Simulation summary

Ca3ZnAl3Ge2(10-10) slab (#189), 6.0 Å film by r²SCAN => density of states within about 0.2 eV of the Fermi level 0.829 states/eV per atom